Computed values

Within DFT-r2SCAN, a (010)-oriented surface of orthorhombic Zr5Sb3 (zirconium antimonide) (space group Pnma) (top layer Sb, then Zr) is found to have a half the trace of the surface stress tensor (tensile positive) of 1.6 N/m.

The (001) surface of CaRu2GeC (space group Cmcm) (ending in half a plane of CaGe over Ru) was studied in DFT-r2SCAN, where its half the trace of the surface stress tensor (tensile positive) equals 1.6 N/m.

Within DFT-r2SCAN, a (100)-oriented surface of tetragonal MgTaN2 (magnesium tantalum nitride) (space group I41/amd) (top layer MgTaN2, then MgTaN2) is found to have a half the trace of the surface stress tensor (tensile positive) of 3.9 N/m.

The (110) surface of Ti5TaO12 (space group C2/m) (ending in O over O and 2 Ti) was studied in DFT-r2SCAN, where its half the trace of the surface stress tensor (tensile positive) equals -1.0 N/m.

the orthorhombic Hf3BN2 (011) surface (space group Immm) (top layer half a plane of Hf, then N, Hf and B) was studied in DFT-r2SCAN, where its half the trace of the surface stress tensor (tensile positive) equals -0.7 N/m.

Within r²SCAN+rVV10, a (111)-oriented surface of tetragonal La2AlSb4 (lanthanum aluminum antimonide) (space group P-4m2) (top layer half a plane of Al, then La) is found to have a half the trace of the surface stress tensor (tensile positive) of 0.6 N/m.

Within DFT-r2SCAN, a (100)-oriented surface of orthorhombic Y3Ni2Ge3 (yttrium nickel germanide) (space group Cmcm) (top layer Y3Ni2Ge3, then Y3Ni2Ge3) is found to have a half the trace of the surface stress tensor (tensile positive) of 1.5 N/m.

Within DFT-r2SCAN, a (101)-oriented surface of tetragonal CsAgF3 (cesium silver fluoride) (space group I4/mcm) (top layer half a plane of CsF, then F) is found to have a half the trace of the surface stress tensor (tensile positive) of 0.0 N/m.

Within DFT-r2SCAN, the (001) surface of Bi2RuO6 (space group C2/m) (ending in Bi over O) is found to have a half the trace of the surface stress tensor (tensile positive) of 1.0 N/m.

Within r²SCAN+rVV10, the triclinic C6H3B3F9K3 (011) surface (space group P-1) (top layer F, then F, half a plane of K, BF, H and F) is found to have a half the trace of the surface stress tensor (tensile positive) of 0.2 N/m.

Within r²SCAN+U, a (100)-oriented surface of triclinic AlTiW2O8 (aluminum titanium tungsten oxide) (space group P-1) (top layer 4 O, then AlTiW2) is found to have a half the trace of the surface stress tensor (tensile positive) of 1.5 N/m.

The (111) surface of antifluorite Li2Se (space group Fm-3m) (ending in Li over Se) was studied in DFT-r2SCAN, where its half the trace of the surface stress tensor (tensile positive) equals 0.4 N/m.